| Formula | Symmetry | System | Functional | Remark | Result |
|---|---|---|---|---|---|
| hexagonal La2O2S | P-3m1, No. 164 | (0001) biaxial strain, ε = +1.5% | LDA | - | lowest zone-centre optic mode frequency (negative when imaginary) 109.4 1/cm |
| Ag4PbBi | F-43m | - | SevenNet-l3i5 (machine-learned potential) | - | lowest zone-centre optic mode frequency (negative when imaginary) 21.89 1/cm |
| NpFe2Si2 | I4/mmm, No. 139 | (001) biaxial strain, ε = +4.5% | MACE-MPA-0 (machine-learned potential) | - | lowest zone-centre optic mode frequency (negative when imaginary) 71.69 1/cm |
| C24H12B2N4S4 | P-1, No. 2 | - | LDA | - | lowest zone-centre optic mode frequency (negative when imaginary) 34.53 1/cm |
| Li2UO4 | Cmmm, No. 65 | - | MACE-MPA-0 (machine-learned potential) | doubtful: it relaxed to a cell whose proportions differ from the given one's by over 8% | lowest zone-centre optic mode frequency (negative when imaginary) -106.7 1/cm |
| ScCrC2 | P4/nmm, No. 129 | - | r2SCAN | - | lowest zone-centre optic mode frequency (negative when imaginary) 114.5 1/cm |
| Ag2TcFCl5 | I4mm, No. 107 | - | PBEsol | - | lowest zone-centre optic mode frequency (negative when imaginary) -135.7 1/cm |
| CoAgNi5 | R3m, No. 160 | - | SevenNet-0 (machine-learned potential) | - | lowest zone-centre optic mode frequency (negative when imaginary) 40.33 1/cm |
| Sr2NiSO6 | I4/m | - | SevenNet-0+D3(BJ) (machine-learned potential) | doubtful | lowest zone-centre optic mode frequency (negative when imaginary) 126.0 1/cm |
| ZrNbAg12Sb2 | I4/mmm, No. 139 | - | PET-OMat-S (machine-learned potential) | - | lowest zone-centre optic mode frequency (negative when imaginary) 38.32 1/cm |
| ordered MgSe0.125Te0.875 | Pmm2, No. 25 | - | PBEsol | - | lowest zone-centre optic mode frequency (negative when imaginary) 35.84 1/cm; orientationally averaged electronic relative permittivity εr,∞ 5.542; zero-frequency electronic refractive index (directional average) 2.354 |
| Pb2ZrO4 | I4/mmm, No. 139 | - | vdW-DF | - | lowest zone-centre optic mode frequency (negative when imaginary) -90.00 1/cm |
| Al2SnN | P63/mmc, No. 194 | - | PBEsol | - | lowest zone-centre optic mode frequency (negative when imaginary) -51.17 1/cm |
| Y6TaO12 | R-3, No. 148 | - | MACE-MPA-0 (machine-learned potential) | - | lowest zone-centre optic mode frequency (negative when imaginary) 102.9 1/cm |
| WV2C | Cmcm, No. 63 | - | PET-OMat-S (machine-learned potential) | - | lowest zone-centre optic mode frequency (negative when imaginary) 110.1 1/cm |
| LaCaPS | R-3m | - | PET-MAD-S 1.6 (machine-learned potential) | - | lowest zone-centre optic mode frequency (negative when imaginary) 64.95 1/cm |
| HfMnRhCu | P-42m | - | PET-OMat-S (machine-learned potential) | - | lowest zone-centre optic mode frequency (negative when imaginary) -61.61 1/cm |
| LaCsSe2 | R-3m, No. 166 | - | r2SCAN | - | lowest zone-centre optic mode frequency (negative when imaginary) 52.52 1/cm |
| MoFe2Pt | I-4m2, No. 119 | - | EAM (force field) | - | lowest zone-centre optic mode frequency (negative when imaginary) 132.8 1/cm |
| SrAgZn | P-62m, No. 189 | - | PBEsol | - | lowest zone-centre optic mode frequency (negative when imaginary) 40.67 1/cm |
| CsHfI3 | P63/mmc | - | MACE-MPA-0 (machine-learned potential) | - | lowest zone-centre optic mode frequency (negative when imaginary) -34.08 1/cm |
| HfSeH2 | R3m, No. 160 | - | vdW-DF2 | - | lowest zone-centre optic mode frequency (negative when imaginary) 146.0 1/cm |
| Ni2CuIn4 | R-3m, No. 166 | - | SevenNet-0 (machine-learned potential) | - | lowest zone-centre optic mode frequency (negative when imaginary) 53.94 1/cm |
| HgZn4Se4Te | R3m, No. 160 | - | Stillinger-Weber (force field) | - | lowest zone-centre optic mode frequency (negative when imaginary) 32.24 1/cm |